{"compound": "β-Si3N4", "space_group": "P63/m", "system": "Ge on Si's site next to Ge on Si's site", "method": "PBE0", "remark": "Ge_Si–Ge_Si(-4) has rearranged away from the named sites; Ge_Si–Ge_Si(-4) may not be converged; some electrons of Ge_Si–Ge_Si(-4) may be the host's own", "binding energy (positive if they attract) (Ge_Si(-2) + Ge_Si(-2) → Ge_Si–Ge_Si(-4)) [eV]": -1.48}